Calculated properties

When LiHg3 [#194] is calculated with PET-OMat-S (machine-learned potential), the average volume per atom is 22.6 Å^3/atom.